tetragonal Na4Cs4Po3Te in I4mm
functional: HSE06 hybrid DFT
cell volume per atom: 42.7 A^3/atom

Mg2ClI3 in Pm
functional: r2SCAN+D3(BJ)-ATM
cell volume per atom: 32.2 A^3/atom

orthorhombic CuLaY in Cmcm
functional: HSE06 hybrid DFT
electronic density of states near the Fermi level (within about 0.2 eV): 1.104 states/eV per atom

rhombohedral InVO2 in R-3m
functional: r2SCAN meta-GGA
remark: doubtful: the cells may be in different spin or electronic states, so their differences needn't come from the stated change
theoretical density: 6.330 g/cm³
unit-cell edge length a: 2.990 angstrom
lattice parameter c: 20.10 angstrom

trigonal Al2BP2As in P3m1, biaxial ε∥ = -1.5%, (10-10) plane
functional: WC
cell volume per atom: 17.9 A^3/atom

orthorhombic ordered Rb0.75K0.25I in Cmmm
functional: DFT-LDA
remark: doubtful: it includes the strain energy of another functional's geometry
heat of formation: -1.75 eV/atom

monoclinic In2O3 in C2/m
functional: HSE06 hybrid DFT
computed band-gap energy: 2.05 eV
measured: In2O3 (cubic, Ia-3): band gap = 2.8 eV

rhombohedral NiPtSi4 in R-3m
functional: PET-OMAD-S (machine-learned potential)
c44: 26.51 GPa
Poisson's ratio (Hill): 0.418
vL (polycrystal): 5.108 km/s
transverse elastic wave velocity in the polycrystal: 1.917 km/s
Debye temperature derived from elastic moduli: 265.3 K

tetragonal AlNiRuNb in I-4m2, at 2 gigapascals
functional: HSE06 hybrid DFT
computed band-gap energy: 0.00 eV

cubic InRhNiHf in F-43m
functional: SevenNet-0 (machine-learned potential)
frequency of the lowest Γ-point optical mode (negative values denote imaginary frequencies): 64.63 cm⁻¹

monoclinic BiTl2Ag3O6 in C2/m, biaxial ε∥ = +1.6%, (100) plane
functional: HSE06 hybrid DFT
frequency of the lowest Γ-point optical mode (negative values denote imaginary frequencies): 28.25 cm⁻¹

tetragonal Al2GaN3 in I-4m2, [001] axis strained uniaxially by -1.5%
functional: r2SCAN meta-GGA
cell volume per atom: 10.7 A^3/atom

BaCa4Te5 in C2/m, -4.5% biaxial strain in the (001) plane
functional: DFT (PBEsol)
total energy per atom referenced to zero strain: 34.89 meV atom⁻¹
mean in-plane stress (negative in compression): -3.946 GPa

monoclinic AgY2F8 in C2/m
functional: HSE12
remark: without LO-TO splitting
highest-frequency Γ mode without LO–TO splitting: 492 cm⁻¹

tetragonal Ag2TeI4 in I4/m
functional: r2SCAN+D3(BJ)-ATM
total (electronic + ionic) dielectric constant: 11.4

monoclinic ordered Si0.5Ge0.25Sn0.25 in Cm, [010] axis strained uniaxially by -1.5%
functional: PET-OMAD-S (machine-learned potential)
remark: without LO-TO splitting
highest-frequency Γ mode without LO–TO splitting: 433 cm⁻¹